crystal, system, functional, remark, result
bond-breaking step that turns adsorbed CH3CHCHC into adsorbed CH3CCHC plus hydrogen adatom on Al/Ru-terminated RuAl(110), -, harmonic transition-state theory on optB88-vdW//rev-vdW-DF2, the same calculation in rev-vdW-DF2 missed its lab check on barriers, "200 °C forward rate constant, log10(k/s⁻¹) 5.9; 300 °C forward rate constant, log10(k/s⁻¹) 7.0; 400 °C forward rate constant, log10(k/s⁻¹) 7.8; log10 of the reverse rate coefficient in s⁻¹ per surface site at 300 °C, for unit coverages of the reacting species 7.3"
"dissociation of adsorbed CH3CH2I into CH2CH2I* and H* on Ru(0001) bearing 1.3 2,4-dimethylpentadienyl per nm²", "1.59 nm² cell, dmpd: 2,4-dimethylpentadienyl", harmonic transition-state theory on rev-vdW-DF2, "this method missed its lab check on clean surfaces' barriers; the saddle is mainly another motion than the bond's breaking; may be too fast, as any rise to the separated fragments isn't counted; a reactant or product has no intact minimum; further bonds break past the saddle", "200 °C forward rate constant, log10(k/s⁻¹) 11.6; 300 °C forward rate constant, log10(k/s⁻¹) 11.9; 400 °C forward rate constant, log10(k/s⁻¹) 12.0"
reaction Ni(acac)2* + H* → Ni(acac)* + Hacac* on Al-terminated NiAl(100), "Hacac: acetylacetone (enol), acac: acetylacetonate", harmonic transition-state theory on optB88-vdW//rev-vdW-DF2, "the same calculation in rev-vdW-DF2 missed its lab check on barriers; the path may rise further; an H atom lies under the surface at this top, so a lower path may exist; the barrier may be far too high, as the path may not begin at the reactant's lowest pose; only an estimate, as no saddle converged", "log10 of the forward rate constant in site⁻¹ s⁻¹ at 200 °C and unit coverages -16.1; log10 of the forward rate constant in site⁻¹ s⁻¹ at 300 °C and unit coverages -11.0; log10 of the forward rate constant in site⁻¹ s⁻¹ at 400 °C and unit coverages -7.3; log10 of the reverse rate coefficient in s⁻¹ per surface site at 300 °C, for unit coverages of the reacting species -9.0"
the reaction CHCHCHCC* → CHCHCH* + C2* on Al/Cu-terminated η2-CuAl(001) (axes b < c < a), -, harmonic transition-state theory on RPBE//rev-vdW-DF2, the surface itself rearranges, "200 °C forward rate constant, log10(k/s⁻¹) 3.5; 300 °C forward rate constant, log10(k/s⁻¹) 5.2; 400 °C forward rate constant, log10(k/s⁻¹) 6.5; log10 of the reverse rate coefficient in s⁻¹ per surface site at 300 °C, for unit coverages of the reacting species 5.3"
"MoSi2(110) surface step CH2CHCHC(a) → CHCHCHC(a) + H(a) (tetragonal phase, Mo/Si-terminated)", -, harmonic transition-state theory on RPBE//rev-vdW-DF2, -, "200 °C forward rate constant, log10(k/s⁻¹) 5.6; 300 °C forward rate constant, log10(k/s⁻¹) 6.9; 400 °C forward rate constant, log10(k/s⁻¹) 7.9; log10 of the reverse rate coefficient in s⁻¹ per surface site at 300 °C, for unit coverages of the reacting species 8.1"
surface reaction between MoO2I2* and BH2* giving MoO2I* and BH2I* on molybdenum (111), -, harmonic transition-state theory on RPBE//rev-vdW-DF2, "a bond is so stretched that an adsorbate may be little more than its pieces; the path's real top is probably higher; only an estimate, as no saddle converged", log10 of the forward rate constant in site⁻¹ s⁻¹ at 200 °C and unit coverages -20.4; log10 of the forward rate constant in site⁻¹ s⁻¹ at 300 °C and unit coverages -14.2; log10 of the forward rate constant in site⁻¹ s⁻¹ at 400 °C and unit coverages -9.8
the reaction HfCp2* + H* → Hf(Cp)* + CpH* on Si-terminated HfSi(210) (axes b < c < a), -, harmonic transition-state theory on rev-vdW-DF2, "this method missed its lab check on barriers; the saddle is only one stage's, and another may be higher; a lower path, on which other bonds change too, may exist; DFT didn't follow the whole path", "log10 of the forward rate constant in site⁻¹ s⁻¹ at 200 °C and unit coverages -2.3; log10 of the forward rate constant in site⁻¹ s⁻¹ at 300 °C and unit coverages 0.5; log10 of the forward rate constant in site⁻¹ s⁻¹ at 400 °C and unit coverages 2.5; log10 of the reverse rate coefficient in s⁻¹ per surface site at 300 °C, for unit coverages of the reacting species 4.7"
the reaction HCl* → Cl* + H* on Al-terminated Ni2Al3(10-11), -, harmonic transition-state theory on optB88-vdW//rev-vdW-DF2, the same calculation in rev-vdW-DF2 missed its lab check on barriers, "200 °C forward rate constant, log10(k/s⁻¹) 12.2; 300 °C forward rate constant, log10(k/s⁻¹) 12.2; 400 °C forward rate constant, log10(k/s⁻¹) 12.2; log10 of the reverse rate coefficient in s⁻¹ per surface site at 300 °C, for unit coverages of the reacting species -7.0; log10 of the reactive uptake coefficient per gas-surface collision at T = 300 °C -0.1"
reaction Co(acac)3* → Co(acac)2* + acac* on Si-terminated CoSi2(111) precovered with 2.0 acac per nm², "1.49 nm² cell, acac: acetylacetonate", harmonic transition-state theory on r2SCAN+rVV10//rev-vdW-DF2, "the same calculation in rev-vdW-DF2 missed its lab check on clean surfaces' barriers; the surface itself rearranges; a lower path may have been missed; DFT didn't follow the whole path; may be too fast, as any rise to the separated fragments isn't counted", "200 °C forward rate constant, log10(k/s⁻¹) -5.8; 300 °C forward rate constant, log10(k/s⁻¹) -3.0; 400 °C forward rate constant, log10(k/s⁻¹) -1.1; decadic logarithm of the reactive sticking coefficient at 300 °C in the absence of blocking by the layer -13.8"
IrCl3* → IrCl2* + Cl* on Ir(111) precovered with 21.3 B/nm², 1.03 nm² cell, harmonic transition-state theory on optB88-vdW//rev-vdW-DF2, "the same calculation in rev-vdW-DF2 missed its lab check on clean surfaces' barriers; the surface itself rearranges; it may split as it lands; the barrier may be too high, as the path starts above the reactants' lowest state; the saddle has no imaginary mode on a rigid slab; the search may have missed a lower arrangement of the layer; may be too fast, as any rise to the separated fragments isn't counted", "200 °C forward rate constant, log10(k/s⁻¹) 9.4; 300 °C forward rate constant, log10(k/s⁻¹) 9.9; 400 °C forward rate constant, log10(k/s⁻¹) 10.3"
"CF2CCHC(CF2)O* → CFCCHC(CF2)O* + F*, Al/Cu-terminated θ-CuAl2(101)", -, harmonic transition-state theory on r2SCAN+rVV10//rev-vdW-DF2, the same calculation in rev-vdW-DF2 missed its lab check on barriers, "200 °C forward rate constant, log10(k/s⁻¹) 7.7; 300 °C forward rate constant, log10(k/s⁻¹) 8.4; 400 °C forward rate constant, log10(k/s⁻¹) 9.0"
surface reaction HCHO(ads) → CH2(ads) + O(ads) on Cp-covered Rh(111) (1.9 Cp nm⁻²), 1.57 nm² cell, harmonic transition-state theory on r2SCAN+rVV10//rev-vdW-DF2, the same calculation in rev-vdW-DF2 missed its lab check on clean surfaces' barriers; the slab's lower magnetic state isn't used, "200 °C forward rate constant, log10(k/s⁻¹) 1.6; 300 °C forward rate constant, log10(k/s⁻¹) 3.7; 400 °C forward rate constant, log10(k/s⁻¹) 5.1; log10 of the reverse rate coefficient in s⁻¹ per surface site at 300 °C, for unit coverages of the reacting species -0.4"
the reaction SiH3Cl* → SiH2Cl* + H* on Si-terminated Mo3Si(110) precovered with 7.4 Br per nm², 1.35 nm² cell, harmonic transition-state theory on rev-vdW-DF2, "this method missed its lab check on clean surfaces' barriers; the layer rearranges into a higher form than its reference, and a lower one may exist", "200 °C forward rate constant, log10(k/s⁻¹) 2.6; 300 °C forward rate constant, log10(k/s⁻¹) 4.0; 400 °C forward rate constant, log10(k/s⁻¹) 5.1; log10 of the reverse rate coefficient in s⁻¹ per surface site at 300 °C, for unit coverages of the reacting species 9.6; decadic logarithm of the reactive sticking coefficient at 300 °C in the absence of blocking by the layer -8.8"
reaction IrCl(CO)3* → Ir(CO)3* + Cl* on Si-terminated IrSi(011) (axes b < a < c) precovered with 3.8 N(CH3)2 per nm², 1.57 nm² cell, harmonic transition-state theory on rev-vdW-DF2, "this method missed its lab check on clean surfaces' barriers; it may split as it lands; may be too fast, as any rise to the separated fragments isn't counted", "200 °C forward rate constant, log10(k/s⁻¹) 11.8; 300 °C forward rate constant, log10(k/s⁻¹) 11.8; 400 °C forward rate constant, log10(k/s⁻¹) 11.9"
the reaction Ni(acac)* + H* → Ni* + Hacac* on Ni/Si-terminated NiSi(010) (axes b < a < c), "Hacac: acetylacetone (enol), acac: acetylacetonate", harmonic transition-state theory on optB88-vdW//rev-vdW-DF2, "the same calculation in rev-vdW-DF2 missed its lab check on barriers; the saddle is only one stage's, and another may be higher; DFT didn't follow the whole path", "log10 of the forward rate constant in site⁻¹ s⁻¹ at 200 °C and unit coverages 1.7; log10 of the forward rate constant in site⁻¹ s⁻¹ at 300 °C and unit coverages 4.0; log10 of the forward rate constant in site⁻¹ s⁻¹ at 400 °C and unit coverages 5.7; log10 of the reverse rate coefficient in s⁻¹ per surface site at 300 °C, for unit coverages of the reacting species 2.0"
the reaction TiCl4* → TiCl3* + Cl* on Si/Ti-terminated Ti5Si3(0001), -, harmonic transition-state theory on rev-vdW-DF2, this method missed its lab check on barriers; the program warned about an electronic state; it probably has a faster way to split, "200 °C forward rate constant, log10(k/s⁻¹) 12.1; 300 °C forward rate constant, log10(k/s⁻¹) 12.1; 400 °C forward rate constant, log10(k/s⁻¹) 12.2; log10 of the reverse rate coefficient in s⁻¹ per surface site at 300 °C, for unit coverages of the reacting species -7.8; log10 of the reactive uptake coefficient per gas-surface collision at T = 300 °C 0.0"
"SiCl2CH3(ads) → CH3(ads) + SiCl2(ads) on C54-TiSi2(131), Si/Ti-terminated, Miller indices referred to axes a < b < c", -, harmonic transition-state theory on optB88-vdW//rev-vdW-DF2, the same calculation in rev-vdW-DF2 missed its lab check on barriers, "200 °C forward rate constant, log10(k/s⁻¹) -5.8; 300 °C forward rate constant, log10(k/s⁻¹) -2.6; 400 °C forward rate constant, log10(k/s⁻¹) -0.3; log10 of the reverse rate coefficient in s⁻¹ per surface site at 300 °C, for unit coverages of the reacting species -2.1"
formation of SiH3SiH2* and H* from Si2H6* on the Co/Si-terminated CoSi(100) slab with CO preadsorbed at a surface density of 3.4 nm⁻², 1.17 nm² cell, harmonic transition-state theory on r2SCAN+rVV10//rev-vdW-DF2, the same calculation in rev-vdW-DF2 missed its lab check on clean surfaces' barriers; it may split as it lands; no saddle was found on the path; the slab's lower magnetic state isn't used, "200 °C forward rate constant, log10(k/s⁻¹) 13.0; 300 °C forward rate constant, log10(k/s⁻¹) 13.1; 400 °C forward rate constant, log10(k/s⁻¹) 13.1"
reaction RhCl(CO)2* + H* → Rh(CO)2* + HCl* on Si-terminated MnP-type RhSi(011) (axes b < a < c) precovered with 12.6 H per nm², 1.58 nm² cell, harmonic transition-state theory on RPBE//rev-vdW-DF2, "the layer rearranges into a higher form than its reference, and a lower one may exist; it may split as it lands; may be too fast, as any rise to the separated fragments isn't counted", log10 of the forward rate constant in site⁻¹ s⁻¹ at 200 °C and unit coverages 1.3; log10 of the forward rate constant in site⁻¹ s⁻¹ at 300 °C and unit coverages 3.4; log10 of the forward rate constant in site⁻¹ s⁻¹ at 400 °C and unit coverages 4.9
reaction tmm* → CH2C(CH)CH2* + H* on Hf/N-terminated HfN(100), tmm: trimethylenemethane, harmonic transition-state theory on RPBE//rev-vdW-DF2, -, "200 °C forward rate constant, log10(k/s⁻¹) -3.5; 300 °C forward rate constant, log10(k/s⁻¹) -0.6; 400 °C forward rate constant, log10(k/s⁻¹) 1.4; log10 of the reverse rate coefficient in s⁻¹ per surface site at 300 °C, for unit coverages of the reacting species 5.2"
reaction Al(C2H5)3* → Al(C2H5)2* + C2H5* on Al-terminated γ-TiAl(110) precovered with 8.8 CH3 per nm², 1.37 nm² cell, harmonic transition-state theory on optB88-vdW//rev-vdW-DF2, "the same calculation in rev-vdW-DF2 missed its lab check on clean surfaces' barriers; the surface itself rearranges; the layer has a lower arrangement that the search missed; the search may have missed a lower arrangement of the layer; may include a further rebuilding of the surface; the layer is metastable; may be too fast, as any rise to the separated fragments isn't counted", "200 °C forward rate constant, log10(k/s⁻¹) -7.7; 300 °C forward rate constant, log10(k/s⁻¹) -4.5; 400 °C forward rate constant, log10(k/s⁻¹) -2.3"